DFT results

We ran rev-vdW-DF2 on substitutional Nb on one Si site 0.4 Å below the Si-terminated ZrSi<sub>2</sub>(021) surface (c < a < b setting, Nb moves off the lattice site on relaxation) (remark: metastable, as a structure with a displaced host atom lies lower) and found that its height of the niobium atom over the uppermost atoms of the pristine surface is 0.02 Å, its distance of Nb from the ideal lattice position is 0.96 Å, its minimum Nb–Si interatomic distance is 2.46 Å, its minimum Nb–Zr interatomic distance is 2.75 Å, its Bader charge of the niobium atom is 0.26 e and its Δr<sub>max</sub> (host atoms) is 0.35 Å.